Computed values

[r2SCAN+D3(BJ)-ATM] Sn2GeS3Se3 (P3m1): direction-averaged hole mass mh (harmonic mean) = 0.630 m0
[HSE] hexagonal lanthanum sesquioxide, uniaxial ε_[1-100] = +1.5%, ε⊥ = 0: computed Eg = 5.21 eV [experiment: unstrained La2O3 (P-3m1): band gap 6.0 eV (indirect, approximate)]
[HSE] Ru2Co (P-62m) (remark: doubtful: it includes the strain energy of another functional's geometry): E_f = 0.46 eV per atom
[SevenNet-l3i5 (machine-learned potential)] AgGa4AlSe8 (P-42m): cell volume per atom = 25.8 Å3/atom
[r²SCAN] Zn3CdO4 (Pmmm): E_f = -1.41 eV per atom
[r²SCAN] V2Fe (P-3m1), P = 7.5 GPa: cell volume per atom = 11.6 Å3/atom
[DFT-LDA] BaSrSb2O4Cl2 (Amm2): direction-averaged hole mass mh (harmonic mean) = 2.702 m0
[GGA-PBEsol] BaAgAl3 (I4mm): E_f = -0.27 eV per atom